DFT results

We ran r²SCAN+rVV10 on a surface Si atom (bonded to 3 Si, and to C of the adsorbate; 0.3 Å below the adsorbate-free surface's top heavy atom) beside intact adsorbed acetylacetone (enol) on clean Si(100)-p(2×2) with buckled dimers (adsorption density 0.85 nm⁻²) (remark: at best metastable, as a reacted form is lower) and found that its shortest Si–Si bond length is 2.34 angstrom, its largest bonded Si–Si distance is 2.37 angstrom and its surface–adsorbate Si–C bond length is 1.95 angstrom.